Calculated properties

| crystal | case | functional | remark | result |
|---|---|---|---|---|
| (2×2)-O/Ru(0001) (0.25 ML, hcp hollow) | surface Ru atom (bonded to 9 Ru, and to Cl of the adsorbate; 1.2 Å below the adsorbate-free surface's top heavy atom; one of 2 alike) beside reacted SiMe3Cl (split into C3H9Si (on O) and Cl (on Ru)), surface coverage 0.99 nm⁻² | RPBE ΔSCF on r²SCAN+rVV10 geometries | its lab check passed, but had no case like this; other products may be lower | Ru 3d5/2 XPS peak position on a Fermi-referenced binding-energy scale calibrated with one measured line 279.66 eV; Ru 3d5/2 binding energy shift relative to the substrate peak -0.34 eV |
| bare RuAl(110) | surface Ru atom (bonded to 6 Al and 4 Ru, and to Cl of the adsorbate; level with the adsorbate-free surface's top heavy atom; one of 2 alike) beside reacted SOCl2 (split into OS (on Al and Ru) and 2 × Cl (on Al and Ru)), coverage 1.00 per nm² | PBEsol ΔSCF on r²SCAN+rVV10 geometries | its lab check passed, but had no case like this; its calibration, in a metal, may not carry over; other products may be lower | Ru 3d5/2 XPS peak position on a Fermi-referenced binding-energy scale calibrated with one measured line 278.66 eV |